SG4 gives Pd2PtAl in P4/mmm, no. 123 an atomic volume of 14.2 Å3/atom.

r²SCAN predicts that IrCo3GeSi3 in R3, no. 146 has an atomic volume of 11.7 Å3/atom.

r²SCAN predicts that TiNb2Mo3 in Cmm2, no. 35 ((100)-plane biaxial strain: +2.4%) has an atomic volume of 17.0 Å3/atom.

r²SCAN gives Sc4CuRuAg4 in Cmmm, no. 65 an atomic volume of 17.8 Å3/atom.

HSEsol gives BaMgAl in I4/mmm, no. 139 an atomic volume of 31.1 Å3/atom.

PET-OMat-S (machine-learned potential) predicts that ScSnIO6 in P312, no. 149 has an atomic volume of 14.7 Å3/atom.

LDA predicts that Cs3RbSb2F10 in Amm2, no. 38 has an atomic volume of 19.0 Å3/atom.

PET-OMAD-S (machine-learned potential) gives BaMg2AsSb in P3m1 an atomic volume of 29.0 Å3/atom.